DFT results

Cs2MgZnTl2F8 (Amm2) by r2SCAN+D3(BJ) (remark: doubtful: it includes the strain energy of another functional's geometry) -> CsMgTlF4–CsZnTlF4 mixing energy (I4mm endmembers as reference) 0.845 meV/atom